DFT results

r2SCAN+rVV10 run on Bi4Zn2Ba3 (#12) finished: mean interband ε2 from 800 to 2500 nm = 4.0
r2SCAN meta-GGA run on HfGa2 (I41/amd) finished: mean interband ε2 from 800 to 2500 nm = 37
r2SCAN meta-GGA run on Zr2Pd3Pt3 (Pmmm) finished: mean interband ε2 from 800 to 2500 nm = 12
r2SCAN meta-GGA run on W11V5 (#123) finished: mean interband ε2 from 800 to 2500 nm = 33
r2SCAN meta-GGA run on NiVTi (#129) finished: mean interband ε2 from 800 to 2500 nm = 45
r2SCAN meta-GGA run on In4Pd2Rh (#139) finished: mean interband ε2 from 800 to 2500 nm = 16
r2SCAN meta-GGA run on Au6CuPd (#123) finished: mean interband ε2 from 800 to 2500 nm = 12
r2SCAN meta-GGA run on AuCuHf4 (#123) finished: mean interband ε2 from 800 to 2500 nm = 38
r2SCAN meta-GGA run on CuPd12Hf3 (#123) finished: mean interband ε2 from 800 to 2500 nm = 20
r2SCAN meta-GGA run on In3Au2IrY3 (#189) finished: mean interband ε2 from 800 to 2500 nm = 26
r2SCAN meta-GGA run on LaSi5 (#12) finished: mean interband ε2 from 800 to 2500 nm = 27
r2SCAN meta-GGA run on Cu4ZrSc2Ge4 (#71) finished: mean interband ε2 from 800 to 2500 nm = 25
r2SCAN meta-GGA run on Pt7HfGe2 (#139) finished: mean interband ε2 from 800 to 2500 nm = 23
r2SCAN meta-GGA run on Ca2Cu4As3P (P-4m2) finished: mean interband ε2 from 800 to 2500 nm = 17
r2SCAN meta-GGA run on PdRhYLa (#38) finished: mean interband ε2 from 800 to 2500 nm = 28
r2SCAN meta-GGA run on HfMnN2 (#141) finished: mean interband ε2 from 800 to 2500 nm = 3.3
r2SCAN meta-GGA run on Mn2Y2B2C (#12) finished: mean interband ε2 from 800 to 2500 nm = 22
r2SCAN+rVV10 run on Sr2InSbP (P21/m) finished: mean interband ε2 from 800 to 2500 nm = 3.8
r2SCAN+rVV10 run on BiLa2Sb4 (#115) finished: mean interband ε2 from 800 to 2500 nm = 31
r2SCAN meta-GGA run on ZnLaCa2 (#139) finished: mean interband ε2 from 800 to 2500 nm = 37
r2SCAN meta-GGA run on Al4RhLa (#51) finished: mean interband ε2 from 800 to 2500 nm = 28
r2SCAN meta-GGA run on Al2CuMn (#123) finished: mean interband ε2 from 800 to 2500 nm = 14
r2SCAN meta-GGA run on Zn4PdZr5 (#123) finished: mean interband ε2 from 800 to 2500 nm = 39
r2SCAN meta-GGA run on Al2SrBaGe2 (#164) finished: mean interband ε2 from 800 to 2500 nm = 8.1
r2SCAN+rVV10 run on AlY2Sb (#38) finished: mean interband ε2 from 800 to 2500 nm = 19
r2SCAN meta-GGA run on CuTiSi2 (#129) finished: mean interband ε2 from 800 to 2500 nm = 25
r2SCAN meta-GGA run on TaZr2HfN (#123) finished: mean interband ε2 from 800 to 2500 nm = 31
r2SCAN meta-GGA run on Yb3Si5 (#189) finished: mean interband ε2 from 800 to 2500 nm = 28
r2SCAN meta-GGA run on Ga2Pd9Te (#123) finished: mean interband ε2 from 800 to 2500 nm = 46
r2SCAN meta-GGA run on Bi2Ag9Ca (#166) finished: mean interband ε2 from 800 to 2500 nm = 52
r2SCAN meta-GGA run on Y3RuAg (C2/m) finished: mean interband ε2 from 800 to 2500 nm = 37
r2SCAN meta-GGA run on Zn5Mo (#65) finished: mean interband ε2 from 800 to 2500 nm = 20